Simulation summary

r²SCAN run on CdBeGe2As4 in I-4 finished: CBM effective mass = 0.21 m0
PBEsol run on PdCr3 in Pm-3n finished: compression modulus = 260 GPa
rVV10 run on KC2N5H4O6 in P1 finished: compression modulus = 20 GPa
HSE06 run on TiWNb2O8 in Cmmm, (100) facet, slab thickness = 10.2 Å (remark: doubtful: it includes the strain energy of another functional's geometry) finished: surface formation energy = 0.96 J m⁻²